Simulation summary

formula	space group	method	Ir 5d electron count per atom (filled states)	occupied Ir 5d band center relative to the valence band maximum [eV]	Se 4p electron count per atom (filled states)	occupied Se 4p band center relative to the valence band maximum [eV]	F 2p electron count per atom (filled states)	occupied F 2p band center relative to the valence band maximum [eV]
rhombohedral IrSe2F	R3m	r2SCAN+rVV10	7.7	-2.67	3.8	-3.60	5.4	-5.19